Calculated properties

crystal & symmetry & case & theory & remark & result \\
\hline
FePd$_{3}$Cu(110) slab & Cmcm, no. 63 & 7.6-Å-thick slab & r2SCAN+rVV10 & - & WF 4.6 eV \\
SnAg$_2$BeTe$_3$S & P1, no. 1 & - & r2SCAN & - & mean atomic volume 28 A^3/atom \\
ZrTiAs2Te2 & Imm2 & (100) surface, 5.4 Å film & HISS & - & DOS near E$_{F}$ (about ±0.2 eV) 0.299 states/eV per atom \\
InGaTe$_{2}$ & - & point defect $\mathrm{Ni_{In}}$ in a sheet, 1 out of 9 & vdW-DF-cx & doubtful: it includes the strain energy of another functional's geometry & substitution energy E$_{sub}$ 2.0 eV \\